B3LYP-D4/C-PCM with no outer waters predicts that [Ru(OH)(H$_2$O)$_5$]⁺(aq) (S = 0 state in an octahedral environment) has a highest ν$_{harm}$ of 3817 cm⁻¹.